Calculated properties

compound & system & method & near-Fermi-level density of states (DOS, window half-width ≈ 0.2 eV) [states/eV per atom] \\
\hline
fcc elemental silver(311) surface & 15.9 Å film & BLYP & 0.279 \\